{"compound": "amorphous Ga-Zn-O with Ga:Zn = 1:1", "system": "Zn atom (neighbours O at 1.97, 1.98 and 2.06 Å; H at 1.65 Å; nearest metal Ga at 2.93 Å; 1.65 Å from the defect) at interstitial H (charge -1; as H on metal; nearest metals Zn at 1.7 Å, Zn at 1.9 Å, Ga at 2.4 Å, Ga at 3.2 Å and Zn at 3.3 Å)", "method": "DFT-r2SCAN", "remark": "such values missed their lab check; a learned potential made the glass; usually not the lowest form at this charge", "⁶⁷Zn quadrupolar coupling constant C_Q [MHz]": 25.6, "quadrupolar asymmetry parameter η_Q": 0.28}
{"compound": "amorphous In-Ga-Zn oxide (In:Ga:Zn = 1:1:2)", "system": "Zn atom (bonded to 4 O; 3.97 Å from the defect) at an O vacancy (charge +2; the missing O was bonded to 2 In and 2 Zn; nearest metals Zn at 2.1 Å, In at 2.1 Å, In at 2.5 Å, Zn at 2.7 Å and Zn at 3.3 Å)", "method": "DFT-r2SCAN", "remark": "such values missed their lab check; a learned potential made the glass", "⁶⁷Zn quadrupolar coupling constant C_Q [MHz]": -18.6, "quadrupolar asymmetry parameter η_Q": 0.43}
{"compound": "a-InGaZnO4", "system": "Zn atom (bonded to 4 O; 3.15 Å from the defect) at an O vacancy (charge +2; the missing O was bonded to 2 In and 2 Zn; nearest metals Zn at 2.0 Å, In at 2.2 Å, In at 2.5 Å, Zn at 2.6 Å and Ga at 3.1 Å)", "method": "LAK on r²SCAN geometries", "remark": "such values missed their lab check; a learned potential made the glass; includes a lasting rearrangement of the glass", "⁶⁷Zn quadrupolar coupling constant C_Q [MHz]": 20.2}
{"compound": "amorphous Ga-Zn-O with Ga:Zn = 1:5", "system": "Zn atom (bonded to 4 O; 2.81 Å from the defect) at interstitial H (charge +1; as a hydroxyl; nearest metals Zn at 2.4 Å, Zn at 2.4 Å, Zn at 2.6 Å, Zn at 2.8 Å and Zn at 2.8 Å)", "method": "HSE06 on r²SCAN geometries", "remark": "such values missed their lab check; a learned potential made the glass; includes a lasting rearrangement of the glass", "⁶⁷Zn quadrupolar coupling constant C_Q [MHz]": -23.8}